Calculations on 9R-BaRuO3 (R-3m) with r2SCAN+rVV10 yield a D(E) averaged from about 0.4 eV below to about 0.4 eV above EF of 0.585 states/eV per atom. With AM05, we obtain for the (11-20) surface plane of rubidium platinum arsenide Rb4PtAs2 (R-3m, No. 166) (5.8 Å film) (remark: doubtful) an electron work function of 0.71 eV. Calculations on a Ti atom occupying a Sn lattice site (Ti_Sn) in paolovite (SnPd2) (1 in 8) with r2SCAN meta-GGA yield a cell parameter a of 5.645 Å, a unit cell dimension b of 4.318 Å, a unit-cell edge length c of 8.157 Å, a ⟨dNN⟩ (dopant site, 10-fold coordination) of 2.725 Å and an atomic volume change ΔΩ/Ω0 of -1.400 %. With HSE12s, we obtain for a vanadium atom occupying a W lattice site (next to 8 W) in Ta-W compound Ta4W5 (I4/mmm, No. 139) (1 in 15) a D(E) averaged from about 0.4 eV below to about 0.4 eV above EF of 0.653 states/eV per atom. Calculations on a Sn atom occupying an Al lattice site (Sn_Al) in G-phase Al12Mn (1 in 24) with r2SCAN+rVV10 yield an energy of substitution of 0.81 eV. Calculations on TiAuAl (I4mm) with r2SCAN meta-GGA yield a cell volume per atom of 16.2 Å3/atom. With r2SCAN meta-GGA, we obtain for the (1 1 0) surface plane of Sr-Sc-Ni compound SrSc4Ni5 (P4/mmm, No. 123) (4.5 Å film) a D(E) averaged from about 0.2 eV below to about 0.2 eV above EF of 0.756 states/eV per atom. Calculations on L12 Co3V (3 1 1) (6.3 Å film) with GGA-PBEsol (remark: doubtful) yield a specific surface energy of 3.51 J/m^2. Calculations on IrPTe (0 1 0) (Pca2_1, No. 29) (12.1 Å film) with HISS yield a theoretical minimum direct energy gap of 1.635 eV. Calculations on the (10-11) surface of Ca4Se3 (R-3m) (10.6 Å film) with r2SCAN meta-GGA (remark: doubtful: the cells may differ in a second way, such as a distortion that only some of them made, so their differences needn't come from the stated change) yield a specific surface energy of 0.97 J/m^2. With PET-OMat-S (machine-learned potential), we obtain for ordered YP0.8Sb0.2 (R-3m, No. 166) an enthalpy of formation of -1.55 eV atom⁻¹. With r2SCAN meta-GGA, we obtain for the tantalum niobium vanadium nitride TaNb3VN5 (P3m1, No. 156) a cell parameter a of 2.915 Å and a unit-cell edge length c of 14.15 Å. With vdW-DF-C09, we obtain for the (0 0 1) surface plane of La-Sc-Ga compound LaSc2Ga4 (Immm, No. 71) (8.8 Å film) (remark: doubtful: it includes the strain energy of another functional's geometry) a specific surface energy of 1.20 J/m^2. Calculations on the (1 1 0) surface plane of Pt-Au compound Pt3Au (P4/mmm, No. 123) (5.9 Å film) with GGA-PBEsol yield an electron work function of 5.71 eV. Calculations on the (0 0 1) surface plane of iron cobalt germanide FeCo3Ge (Cmcm, No. 63) (4.0 Å film) with r2SCAN+rVV10 yield a D(E) averaged from about 0.2 eV below to about 0.2 eV above EF of 0.662 states/eV per atom and a largest single-site spin moment (m_max) of 3.165 μ_B. With PET-OMat-S (machine-learned potential), we obtain for HgMoNiIr (I4/mmm) a G_Hill of 67.21 GPa, a VRH Young's modulus of 179.9 GPa, a Γ-point frequency of the computational cell's topmost phonon branch of 221.7 cm-1, a ΔE_mix vs. P4/mmm HgMoIr2 and P4/mmm HgMoNi2 of -5.559 meV/atom, a Hill-averaged Poisson ratio of 0.338 and a longitudinal wave velocity of the polycrystalline aggregate of 4.326 km/s. Calculations on U2SbAsSe2 (0 1 0) (P2_1/m, No. 11) (6.0 Å film) with GGA-PBEsol yield an electron work function of 3.84 eV. With r2SCAN meta-GGA, we obtain for an atomically thin sheet of TiHf2Se2Te4 a cell parameter a of 3.856 Å, a unit cell dimension b of 20.05 Å and a separation of the outermost nuclei along the surface normal of 3.620 Å. With r2SCAN+rVV10, we obtain for a Sb atom occupying a Bi lattice site (Sb_Bi) (3-fold site) in Bi2OS2 (Cmc2_1, No. 36) (1 in 12) (remark: doubtful: it includes the strain energy of another functional's geometry) an energy of substitution of 0.27 eV. With HSE06 hybrid DFT, we obtain for a Hf atom occupying a Sn lattice site (Hf_Sn) in chalcopyrite SnZnP2 (I-42d, No. 122) (1 in 8) (remark: doubtful: it includes the strain energy of another functional's geometry) an energy of substitution of -0.91 eV. Calculations on the neutral Hf vacancy (V_Hf) in strontium hafnium aluminum oxide Sr2HfAlO6 (Fm-3m, No. 225) (40-atom cell, from the pure elements) with r2SCAN-L (remark: doubtful: it includes the strain energy of another functional's geometry) yield an E_form of 17.14 eV. With DFT-LDA, we obtain for the Cr-Ni compound Cr4Ni (Fmmm, No. 69) (remark: doubtful: it includes the strain energy of another functional's geometry) an enthalpy of formation of 0.06 eV atom⁻¹. With mBEEF, we obtain for the neutral S vacancy (V_S) (site 4 of 7) in ordered Cd0.125Zn0.875S0.875Se0.125 (P3m1, No. 156) (48-atom cell) a theoretical largest spacing between adjacent energy levels near the Fermi level of 1.516 eV and a theoretical HOMO-LUMO energy gap ΔEHL of 1.516 eV. Calculations on the neutral K vacancy (V_K) (next to 4 K and 6 Tl) in K-Tl compound KTl (Cmce, No. 64) (24-atom cell) with TM yield a net spin magnetic moment per cell of 0.938 μ_B and a largest single-site spin moment (m_max) of 0.040 μ_B.